Calculated properties

Calculations on Tl2ZnGeS4 [I-42m] with r²SCAN yield a heat of formation of -0.61 eV/atom.
With PET-OMat-S (machine-learned potential), we obtain for Ti2NbC2 [C2/c] a modulus of rigidity (Hill average) of 110.2 GPa, a Young's modulus E in the Hill approximation of 271.9 GPa, a Poisson's ratio (Hill) of 0.234, a longitudinal sound velocity vl (polycrystalline) of 7.545 km s⁻¹, a vt (polycrystal) of 4.445 km s⁻¹ and a ΘD (elastic) of 629.1 K.
Calculations on TiSeTe [P3m1] with rVV10 yield a N(E) within ~0.2 eV of EF of 0.451 states/eV per atom and a mean Fermi velocity ⟨vF⟩ of 3.088 10⁵ m/s.
With r²SCAN+D3(BJ), we obtain for AsFCl2 [Cm] (at p = 4.5 GPa) (remark: without LO-TO splitting) a maximum zone-center phonon frequency (no LO-TO splitting) of 545 cm^-1.
With rev-vdW-DF2, we obtain for BaCuGe3 [I4mm] (on the lattice of BaAuGe3) a theoretical band gap of 0.00 eV.
With GGA-PBEsol, we obtain for SrPbC4N4S4 [C2] a modulus of rigidity (Hill average) of 14.33 GPa, a Young's modulus E in the Hill approximation of 36.68 GPa, a Poisson's ratio (Hill) of 0.280, a longitudinal sound velocity vl (polycrystalline) of 3.714 km s⁻¹ and a vt (polycrystal) of 2.055 km s⁻¹.
With HSE, we obtain for NaCuHgGeSSe3 [P1] (with the lattice vectors of NaCuHgSnSSe3) a theoretical minimum vertical band gap of 0.874 eV.
With r²SCAN+D3(BJ), we obtain for cinnabar-type HgSe [P3221] (+3% biaxial strain in the (11-20) plane) a lowest ω_opt(Γ) (< 0 if imaginary) of 28.64 cm^-1.